DFT results

Ag2SrLi2 (I4/mmm) by r2SCAN → magnetic moment 0.00 μB/atom
NbS (P-6m2) by PBEsol → magnetic moment 0.00 μB/atom
NaSH (P21/m) by r2SCAN → magnetic moment 0.00 μB/atom
PrNdTe (I4/mmm) by r2SCAN+rVV10 (remark: 4f moments left out) → magnetic moment 0.00 μB/atom
AgFeMo2O8 (P2/c) by r2SCAN+U → magnetic moment 0.00 μB/atom
ordered LiSn0.5Si0.5S2 (I-42m) by r2SCAN → magnetic moment 0.00 μB/atom
alpha-Si3N4 (P31c) by r2SCAN → magnetic moment 0.00 μB/atom
Y3CuO (Pnma) by r2SCAN → magnetic moment 0.00 μB/atom
NaGdSe2 (R-3m) by r2SCAN → magnetic moment 0.00 μB/atom
Nb4CoSi (P4/mcc) by PBEsol → magnetic moment 0.00 μB/atom
CdPd2Sr2 (Immm) by r2SCAN → magnetic moment 0.00 μB/atom
GaCo2Fe8 (C2/m) by r2SCAN → magnetic moment 2.26 μB/atom
Be3N2 (Ia-3) by r2SCAN+rVV10 → magnetic moment 0.00 μB/atom
Ga4GeBi2Se (I-42m) by r2SCAN+rVV10 → magnetic moment 0.00 μB/atom
2H-LiNbS2 (P63/mmc) by HSE06 → magnetic moment 0.00 μB/atom
Sn2Ni (Fm-3m) by PBEsol → magnetic moment 0.00 μB/atom
Cr3V3Si2 (R32) by r2SCAN → magnetic moment 0.00 μB/atom
Nd2Ru3Pd (R-3m) by r2SCAN (remark: 4f moments left out) → magnetic moment 0.00 μB/atom
Mo4Sr7O19 (C2/m) by r2SCANh → magnetic moment 0.00 μB/atom
Y2HfO5 (Pnma) by r2SCAN → magnetic moment 0.00 μB/atom
orthorhombic CaHfO3 (Pnma) by r2SCAN+rVV10 → magnetic moment 0.00 μB/atom
Pb2Hf5 (Cmcm) by r2SCAN+rVV10 → magnetic moment 0.00 μB/atom
Mg2Ag2TeO6 (C2/m) by r2SCAN+rVV10 → magnetic moment 0.00 μB/atom
BiCoTeO6 (P-31c) by r2SCAN → magnetic moment 0.00 μB/atom
PbK2O3 (Cmc21) by r2SCAN+rVV10 → magnetic moment 0.00 μB/atom
Ba2ScAs2 (Ibam) by PBEsol → magnetic moment 0.00 μB/atom
WNb2Si2 (P4/mbm) by r2SCAN → magnetic moment 0.00 μB/atom
ordered Ga0.875Al0.125As (F-43m) by HSE06 → magnetic moment 0.00 μB/atom
B2 YIr (Pm-3m) by r2SCAN (remark: the magnetic order is undecided) → magnetic moment 0.00 μB/atom
Ba4Au3Si20 (Pm-3n) by r2SCAN → magnetic moment 0.00 μB/atom
cubic MnSrO3 by r2SCAN → magnetic moment 0.00 μB/atom
Nb3KO8 (Pmmn) by HSE06 → magnetic moment 0.00 μB/atom